Calculated properties

gaseous GaMe2(PH3) (name: dimethyl(phosphine)gallium) was studied in binary-encounter-Bethe (BEB) theory on G0W0 levels//ωB97X-D3(BJ) (remark: not checked against measurements), where its electron energy at the peak of the ionization cross section equals 65 eV.
gaseous Al(O2CH)2 (name: bis(formato)aluminium) was studied in binary-encounter-Bethe (BEB) theory on G0W0 levels//ωB97X-D3(BJ) (remark: not checked against measurements), where its electron energy at the peak of the ionization cross section equals 88 eV.
Within binary-encounter-Bethe (BEB) theory on G0W0 levels//ωB97X-D3(BJ), gaseous ZnCl(OiPr) (name: chloro(isopropoxo)zinc) (remark: not checked against measurements) is found to have an electron energy at the peak of the ionization cross section of 81 eV.
gaseous GaMe(NH2) (name: amido(methyl)gallium) was studied in binary-encounter-Bethe (BEB) theory on G0W0 levels//ωB97X-D3(BJ) (remark: not checked against measurements), where its electron energy at the peak of the ionization cross section equals 72 eV.
gaseous GaMe(iPr) (name: isopropyl(methyl)gallium) was studied in binary-encounter-Bethe (BEB) theory on G0W0 levels//ωB97X-D3(BJ) (remark: not checked against measurements), where its electron energy at the peak of the ionization cross section equals 70 eV.
gaseous P(NEtMe)2(OH) (name: bis(ethylmethylamino)(hydroxy)phosphine) was studied in binary-encounter-Bethe (BEB) theory on Hartree-Fock orbitals with an ωB97M-V threshold (remark: not checked against measurements), where its electron energy at the peak of the ionization cross section equals 78 eV.
Within binary-encounter-Bethe (BEB) theory on G0W0 levels//ωB97X-D3(BJ), gaseous [GaI3]2 (name: gallium triiodide dimer) (remark: not checked against measurements) is found to have an electron energy at the peak of the ionization cross section of 56 eV.
gaseous AsH(NEtMe)2 (name: bis(ethylmethylamino)arsine) was studied in binary-encounter-Bethe (BEB) theory on Hartree-Fock orbitals with an ωB97M-V threshold (remark: not checked against measurements), where its electron energy at the peak of the ionization cross section equals 74 eV.